At the rev-vdW-DF2 level, CH₃C(C)CHC(C)CH₃ adsorbed on the Ru(0001) surface precovered with 2.0 × 10^14 CN/cm² (lateral cell area: 1.02 nm²) shows a closest C(ads)–Ru(surf) contact of 1.99 Å and a max. C-C bond length (adsorbate) of 1.51 Å.